crystal, space group, case, theory, remark, result
ZnCu, "Pm-3m, No. 221", "under (110)[1-11] shear, all other stress components relaxed", r2SCAN, -, Cu–Cu distance for the most elongated Cu–Cu neighbor pair under 0% shear strain 2.919 Å; Cu–Cu distance for the most elongated Cu–Cu neighbor pair under 1.4% shear strain 2.943 Å; Cu–Cu distance for the most elongated Cu–Cu neighbor pair under 3.5% shear strain 2.987 Å; Cu–Cu distance for the most elongated Cu–Cu neighbor pair under 4.4% shear strain 3.007 Å; Cu–Cu distance for the most elongated Cu–Cu neighbor pair under 5.2% shear strain 3.027 Å; Cu–Cu distance for the most elongated Cu–Cu neighbor pair under 5.7% shear strain 3.038 Å
substitutionally Se-doped Σ5 (210)[001] symmetric tilt GB in fcc Cu, -, "one Se atom per 0.14 nm² of GB area, tension normal to the GB at 0 K, lateral lattice parameters fixed, 30-site bicrystal, minimum width 3.6 Å, GB spacing 12 Å, strain relative to the length of the clean bicrystal", r2SCAN, "a rearranged structure's, as it gave way in part first, so it may depend much on the loading steps", "interatomic distance of the Cu-Cu pair the load elongates most, at the ideal strength point 5.42 Å; radius of the largest void at peak stress, measured to the nearest nucleus 2.4 Å; maximum sideways shift between adjacent atoms at the stress peak 2.5 Å"